Simulation summary

Task: estimate the HSE06 ΔSCF on r2SCAN+rVV10 geometries result for a surface Hf atom (bonded to 6 O, and to O of the adsorbate; 1.1 Å below the adsorbate-free surface's top heavy atom) beside intact adsorbed acetic acid on hydroxylated monoclinic HfO2(001), with 7.6 bridging OH per nm² (coverage 0.95 per nm²) (remark: its lab check passed, but had no case like this; its calibration, in a metal, may not carry over; at best metastable, as a reacted form is lower; less sure for a transition metal in a compound).
Answer: Hf 4f7/2 BE (vs. E_vac of the adsorbate-free surface, one-point calibration to experiment) 21.46 eV